Simulation summary

formula & functional & remark & result & lab value \\
\hline
2D heterostructure PtO2/WSi2N4 & r2SCAN+rVV10 & - & adhesion energy 20.42 meV/Å²; vdW gap width 2.839 Å; interfacial dipole shift 0.16 eV & - \\
interface between crystalline Pt3Ti and a-HfSiO4, with 7 O/nm² at the interface & DFT-r2SCAN & a learned potential made the glass & electrode work function (WF) after interface cleavage 5.710 eV; work of separation with slabs frozen at the interface geometry 2.371 J/m2 & - \\
Pb (111)/wurtzite-structured GaN (11−20) interface & r2SCAN+rVV10 with HSE06 band edges & - & n-type barrier height 1.15 eV & Pb on GaN: Schottky barrier for electrons 0.73 eV ((0001) face, laterally homogeneous, extrapolated to n=1, I/V) \\
Tl(0001) on Si3N4(10−10) (α-silicon nitride structure) & r2SCAN+rVV10 & - & interfacial spacing d 2.14 Å & - \\
P6/mmm NbB2(0001) on F-43m SiGe(110) & r2SCAN+rVV10 & this method failed a lab check: work of separation & work of separation 3.98 J/m2 & - \\
monolayer MoSe2 on AuIn2(111) & r2SCAN+rVV10 with HSE06 band edges & this method failed a lab check: a barrier's change between two contacts, against spectra & n-type barrier height 0.639 eV; p-type barrier height 1.166 eV & - \\
Im-3m K (110)/P-3m1 Ge2As2Te5 (0001) interface & r2SCAN+rVV10 with HSE06 band edges & this method failed a lab check: a barrier's change between two metals on one substrate & n-type barrier height -0.18 eV; p-type barrier height 0.63 eV & - \\
double-layer Mn2SbTe2 & r2SCAN+rVV10 & this method failed a lab check: work of separation & work of separation 0.428 J/m2 & - \\
Ti2CCl2–ML SnS interface & r2SCAN+rVV10 with HSE06 band edges & this method failed a lab check: a barrier's change between two contacts, against spectra & n-type barrier height 1.755 eV; p-type barrier height 0.383 eV & - \\
In0.125Al0.5625Ga0.3125Sb/Ga0.875Al0.125Sb heterostructure on GaSb(001) & HSE06 + SOC & - & CBM of Ga0.875Al0.125Sb relative to In0.125Al0.5625Ga0.3125Sb -0.339 eV; VBM of In0.125Al0.5625Ga0.3125Sb relative to Ga0.875Al0.125Sb -0.140 eV; calculated Eg(In0.125Al0.5625Ga0.3125Sb) 1.195 eV; calculated Eg(Al0.125Ga0.875Sb) 0.716 eV & - \\
P4mm BaTiO3 (110)/R-3m B (11-20) interface & r2SCAN+rVV10 with HSE06 band edges & - & VBM of BaTiO3 relative to B -3.92 eV; CBM of BaTiO3 relative to B -2.69 eV & - \\
film of epitaxial BaTiO3 on Ge (001), with 0 added O atoms & r2SCAN+rVV10 & carriers leaked into the film; not checked against measurements & clamped-ion relative permittivity of the film in the thickness direction 5.72 & - \\